First-principles data

Crystal; Space group; Method; Result; experimental value
As2SO6; P21212; r2SCAN; ε∞ 3.24; -
K3Na3(NO2)Br5; P1; HSE06; calculated direct band gap 4.68 eV; -
AlTeI; P21/c; optB86b-vdW; formation energy per atom -0.5 eV per atom; -
Be; P6/mmm; r2SCAN; "calculated density 1.85 g/cm³; E_hull (compound itself excluded from the hull) 192 meV per atom; energy of cohesion 3.61 eV per atom; N(EF) 0.19 per eV per atom"; "Be (P63/mmc): cohesive energy 322 kJ/mol; Be (hex, P63/mmc): density 1.848 g/cm³"